Calculations on the band of the antisymmetric N-H stretch of weakly hydrogen-bonded NH2 bonded to Si (3 modes per cell) at the reacting site before the step N-H* + Hf(OMe)4 → N-Hf(OMe)3* + MeOH on (0001) face of beta-Si$_{3}$N$_{4}$ carrying 6.0 NH$_{2}$ sites and 6.0 NH sites per nm² (cell covering 1.5 square nanometres) with PBEsol yield a mean bond distance of the stretching bonds of 1.023 Å.

Calculations on the etch step *CuF + *F → CuF2(g) (the Cu is an adatom, and takes F from the terrace) on (111) surface of copper carrying 1.1 F per nm² on the terrace (simulation cell with a 0.88 nm² cross-section parallel to the surface) with r2SCAN+rVV10 yield a QTAIM charge of the reacting F atom in the transition state of -0.73 e.

With r2SCAN+rVV10, we obtain for rutile TiO2 with 2 Al for Ti and 1 O vacancy in 16 formula units (lowest arrangement found, (110) film strained 50% of the way to the lattice of IrO2, space group Cm, the ideal rutile cell's axes a ≤ b) (remark: not checked against measurements; the rutile cell can't hold a distortion that may lower it; for one orientation of the dopants) an a of 4.515 Å, a b lattice parameter of 4.515 Å, a cell parameter along the c axis of 3.051 Å, a V$_{cell}$/Z of 31.09 Å³ and a maximum angular distortion of the unit cell from 90° of 0.9 °.

Calculations on interstitial silicon (Si$_{i}$) diffusion in ZrN (space group Fm$\bar{3}$m) with RPBE on r2SCAN geometries (remark: not checked against measurements) yield a ΔE (true interstitial − most stable form, on a host atom's site) of 1.74 eV.